PBEsol+U+V gives YMnSiO₅ (C2/c) (element: Mn) an average U value from linear response theory of 7.08 eV, a mean linear-response V (metal–ligand) of 1.14 eV and a d-projected weight at the valence-band maximum (VBM) within PBEsol+U+V of 12 %.